{"compound": "single Ir adatom on Al(111) with both in-plane lattice constants reduced by 1.5%", "method": "r²SCAN+rVV10", "adatom–Al bond length (shortest) at the most stable site [Å]": 2.29, "adsorption height at the most stable site, measured from the clean surface's topmost atom [Å]": 1.46, "absolute Hirshfeld spin moment of the adatom at its most stable site [Bohr magnetons]": 0.00}